{"formula": "monoclinic ZrO₂(1̄11) hydroxylated to 4.5 bridged OH groups/nm²", "case": "Cl atom (bonded to Zr of the surface; accepting an H bond from O) of reacted HfCp2Cl2 (split into C10H10ClHf (on O) and Cl (on Zr)), at a coverage of 0.75/nm²", "xc": "HSE06 ΔSCF on r2SCAN+rVV10 geometries", "remark": "its lab check passed, but had no case like this; other products may be lower", "Cl 2p3/2 binding energy (referenced to the vacuum level of the adsorbate-free surface, calibrated to one measured line) [eV]": 202.58}
{"formula": "bare Cu(100) surface", "case": "Cl atom (bonded to B, and to 2 Cu of the surface) of intact adsorbed BCl3, at a coverage of 0.99/nm²", "xc": "r2SCAN ΔSCF on r2SCAN+rVV10 geometries", "remark": "its lab check passed, but had no case like this", "Cl 2p3/2 core-level binding energy relative to EF (calibrated against one experimental peak) [eV]": 199.48}
{"formula": "fluorinated α-Al₂O₃(11̄02) with 8.2 terminal and 8.2 bridging F per nm²", "case": "Cl atom (in Cl3Hf; bonded to Hf; one of 3 alike) of reacted HfCl4 (split into Cl3Hf (on F) and Cl (on Al)), at a coverage of 0.82/nm²", "xc": "HSE06 ΔSCF on r2SCAN+rVV10 geometries", "remark": "its lab check passed, but had no case like this; the surface is metastable, as it has a lower form; other products may be lower", "Cl 2p3/2 binding energy (referenced to the vacuum level of the adsorbate-free surface, calibrated to one measured line) [eV]": 207.52}